Calculated properties

We ran DFT-r2SCAN on an H atom (of a hydroxyl; nearest O at 0.974 and 2.04 Å; its O has Ga at 1.89 Å (which has 4 O), Ga at 1.95 Å (5 O)) at interstitial H (charge -1; as a hydroxyl; nearest metals Ga at 2.5 Å, Ga at 2.5 Å, Ga at 2.6 Å, Ga at 2.7 Å and Ga at 2.7 Å) in amorphous Ga₂O₃ (a-Ga₂O₃) (remark: such values missed their lab check, which had only other elements; a learned potential made the glass; metals trap two of the electrons, and in HSE06 such forms are almost never as stable as charge +1; includes a lasting rearrangement of the glass) and found that its quadrupole coupling C_Q of ²H is 0.266 MHz and its field-gradient asymmetry η is 0.10.

We ran ωB97X-D3(BJ) on the transition state of the gas-phase ligand exchange SiCl(CH3)3 + AlH3 → SiHCl(CH3)2 + AlH2(CH3) (singlet path) and found that its Si-C distance (breaking bond) is 2.45 Å, its Si-C Mayer bond order (breaking bond) is 0.42, its Al-H distance (breaking bond) is 1.67 Å, its Al-H Mayer bond order (breaking bond) is 0.41, its Si-H distance (forming bond) is 1.64 Å and its Si-H Mayer bond order (forming bond) is 0.48.

When the reaction O-[C3H7Cl2Si]* + MoO2Cl2 → O-MoOCl2(O[C3H7Cl2Si])* at a full inhibitor layer of trichloro(propyl)silane (bound by Si(nPr)Cl3 + H* → SiC3H7Cl2* + HCl; 2.7 per nm²), less one molecule per cell, on amorphous Al₂O₃ with 7.2×10¹⁴ OH/cm² (1.11 nm² surface unit cell, gas-phase pressure of 10 Pa) is calculated with transition-state theory on r2SCAN+rVV10 (remark: not checked against measurements; from a constrained structure, not a true saddle; one patch of a glass that a learned potential made; the slab has a lower form; with estimated vibrations), the log10 of the prefactor of the reaction from the adsorbed state in s⁻¹ (400 °C) is 13.2 and the log10 of the rate constant of the reaction from the adsorbed state in s⁻¹ (400 °C) is 5.2.

We ran HSE06 on r2SCAN geometries on an O atom (bonded to 4 In at 2.14 to 2.28 Å) in amorphous In-Zn-O with In:Zn = 5:1 (non-defective cell, melt-quench realization 2) (remark: such values missed their lab check; a learned potential made the glass) and found that its quadrupole coupling C_Q of ¹⁷O is -2.91 MHz.